DFT results

Crystal, Symmetry, Functional, Crystal density [g cm⁻³], Cohesion energy [eV/atom], N(E_F) [per eV per atom]
IrPt₂, P-3m1, r2SCAN, 21.61, 6.10, 1.444